Simulation summary

At the harmonic transition-state theory on optB88-vdW//rev-vdW-DF2 level, SiF2N(CH3)2 dissociation into N(CH3)2 and SiF2 on the Si-terminated (011) surface of IrSi (lattice axes b < a < c) (remark: the same calculation in rev-vdW-DF2 missed its lab check on barriers) shows a log10 k_fwd (s⁻¹) at 200 °C of 7.8, a log10 k_fwd (s⁻¹) at 300 °C of 8.8, a log10 k_fwd (s⁻¹) at 400 °C of 9.5 and a base-10 logarithm of the per-site reverse rate constant in s⁻¹ at 300 °C and unit coverages of 10.1.
According to DFT (r2SCAN), polar o-Hf0.5Zr0.5O2 with 6.25% of the cations replaced by Gd and 1.56% of the O sites left vacant as compensation ((111)-oriented film, ε = +3% (biaxial), one Hf15Zr15Gd2O63 special quasirandom structure, monodomain, x1 along the long cell axis, x3 along P referenced to fluorite) (remark: not checked against measurements; the polar phase is strongly distorted) has a C44 of 69 GPa, a C55 of 5 GPa and a C66 of 58 GPa.
According to r²SCAN+rVV10//rev-vdW-DF2, Al(iPr-amd)I2 adsorbed on Al-terminated θ-CuAl2(001) (iPr-amd: N,N'-diisopropylacetamidinate) (remark: the same calculation in rev-vdW-DF2 missed its lab check; some starts fell apart, so it may be short-lived) has an adsorbate binding energy (negative = attractive) of -1.49 eV and a reaction energy of formation from solid aluminum and the gases CH4, NH3, HI and H2 of 2.49 eV.
At the rev-vdW-DF2 in Quantum ESPRESSO on VASP's geometries level, a bilayer of α-In2Se3 (fourfold side down) on α-In2Se3 (fourfold side up) midway between AcBbA BaAcB and AcBbA CbBaC stacking (sites lettered from the bottom, anions in capitals) (remark: not checked against measurements; sensitive to the choice of valence shells) shows an energy relative to AcBbA BaAcB stacking of 14.19 meV per unit cell.
According to ωB97M-V//ωB97X-D3(BJ), gaseous AlCl2(OtBu) (name: (tert-butoxo)dichloroaluminium) has a contribution of aluminum 3p atomic orbitals to the molecular orbital holding the excess electron in the relaxed anion of 35 %, a contribution of aluminum 3s atomic orbitals to the molecular orbital holding the excess electron in the relaxed anion of 35 %, a contribution of chlorine 3p atomic orbitals to the molecular orbital holding the excess electron in the relaxed anion of 16 %, a share of the attached electron's orbital in the relaxed anion not accounted for by the isolated atoms' occupied shells of 7 % and a root-mean-square radius of the excess electron's orbital at the optimized anion geometry of 2.0 Å.
According to rev-vdW-DF2, CH2N(ads) on Mo(321) has a net QTAIM charge on the adsorbate of -1.22 e, an adsorbate-induced work function change, one adsorbate per 1.11 nm² of -0.09 eV and a harmonic ν_max of the adsorbate of 2758 cm-1.
At the hybrid DFT (HSE06) level, the point defect B_i in zinc-blende SiGe (ordered alloy, total magnetic moment 0 μB for q = +1 and 1 μB for q = 0, metastable configuration for q = 0) (remark: one charge is never the lowest (negative U)) shows a mass-weighted displacement ΔQ between charge states +1 and 0 of 1.90 amu^½ Å and a maximum atomic displacement between charge states +1 and 0 of 0.23 Å.
At the DFT (r2SCAN) level, an In atom (bonded to 6 O at 2.10 to 2.46 Å) in amorphous In-Ga-Zn-O (In:Ga:Zn = 4:2:3) (pristine, quenched model 2) (remark: such values missed their lab check, which had only other elements; a learned potential made the glass) shows a ¹¹⁵In quadrupolar coupling constant C_Q of -206 MHz and an EFG asymmetry parameter η of 0.64.
At the a mean-field microkinetic model on r²SCAN+rVV10//rev-vdW-DF2 (worse than guessing on published processes) level, thermal ALD of RuAl on Al-terminated RuAl(100) from Ru(C6H6)(chd), then Al(C2H5)3 (doses: 10 Pa for 2 s then 100 Pa for 10 s, with 5 s purges, chd: 1,3-cyclohexadiene) (remark: this model missed its lab check; growth from the precursor alone may be false; the model has no sink for the precursor's carbon, so any that stays limits growth; the cycles deposit an excess of the co-reactant's metal, with solid Al4C3 favoured; the co-reactant alone keeps depositing its own metal) shows a net number of Al atoms deposited per unit area per cycle at 200 °C of 9.8 atoms/nm², a net number of Ru atoms deposited per unit area per cycle at 200 °C of 0.00 atoms/nm², a net number of Al atoms deposited per unit area per cycle at 300 °C of 1600 atoms/nm², a net number of Ru atoms deposited per unit area per cycle at 300 °C of 0.00 atoms/nm², a net number of Al atoms deposited per unit area per cycle at 400 °C of 72000 atoms/nm² and a net number of Ru atoms deposited per unit area per cycle at 400 °C of 0.057 atoms/nm².
At the ωB97M-V/SMD//B3LYP-D4 level, the first intermediate in the aqueous cleavage of the Si-Si bond of Si(OH)F-Si on an edge of a ten-atom cage cut from silicon and capped with H, as on a (100) face (a cluster model of silicon) by HF (3 further explicit waters, etchant at 1 mol/L, associative path; at this point: adduct) shows a Si(central)–Si(leaving) Wiberg index of 0.89, a partial charge on the central Si from IAO population analysis of 1.23 e and a charge of the departing Si atom in the intrinsic atomic orbital basis of -0.02 e.
According to hybrid DFT (HSE06), the N_O-Al_Hf complex in monoclinic HfZrO4 in No. 7 (ordered alloy, lowest-energy configuration for each charge state) (remark: the supercell may bias an open shell's anisotropy; not checked against measurements) has a rate of change of the formation energy with equibiaxial tensile strain in (001), charge +1, Fermi level at the top of the valence band of -15 meV/% and a dE^f/dε under [100] uniaxial tension, charge state +1, EF = EV of -4 meV/%.
At the rev-vdW-DF2 level, CH3C(C)CHC(CH3)CH2O(ads) on Ru(10-11) shows a net QTAIM charge on the adsorbate of -1.25 e, an adsorbate-induced work function change, one adsorbate per 0.93 nm² of -0.96 eV and a harmonic ν_max of the adsorbate of 3007 cm-1.
According to rev-vdW-DF2, an adlayer of PtCp on Pt(111) (simulation cell of 1.29 nm² in the surface plane) (remark: not checked against measurements) has a mean reaction energy per adsorbate for forming the adlayer from Pt(s), CH4(g) and H2(g), at 0.8 nm⁻² of 5.04 eV, a mean reaction energy per adsorbate for forming the adlayer from Pt(s), CH4(g) and H2(g), at 3.1 nm⁻² of 5.03 eV and a mean reaction energy per adsorbate for forming the adlayer from Pt(s), CH4(g) and H2(g), at 5.4 nm⁻² of 6.07 eV.
At the DFT (r2SCAN) level, an O atom (bonded to 1 In and 2 Ga; 2.49 Å from the defect) at an O vacancy holding two H (charge 0; as two H on metals; the missing O was bonded to 3 In and 1 Ga; nearest metals Ga at 1.9 Å, In at 2.2 Å, In at 2.3 Å, In at 2.5 Å and In at 3.4 Å) in amorphous In-Ga oxide (In:Ga = 2:1) (remark: such values missed their lab check; a learned potential made the glass; the sign means little, as η is near 1) shows a ¹⁷O quadrupolar coupling constant C_Q of 3.77 MHz and an EFG asymmetry parameter η of 0.98.
At the rev-vdW-DF2 level, CCF3* → CCF2* + F* on Ir(111) (remark: this method missed its lab check) shows a transition-state energy relative to the adsorbed reactant of 1.13 eV.
At the B2GP-PLYP-D3(BJ)//ωB97X-D3(BJ) level, the gas-phase dissociation CH3C≡CH → C2H + CH3 (parent molecule: propyne) (remark: not checked against measurements) shows a BDE at 0 K of 5.48 eV.